{"compound": "PdPt₄Ni₃", "space_group": "P4mm", "method": "r2SCAN", "electronic density of states near the Fermi level (within about 0.2 eV) [states/eV per atom]": 0.879, "spin polarization P close to the Fermi level [%]": -41.51, "largest local magnetic moment (spin contribution) [μ_B]": 0.959}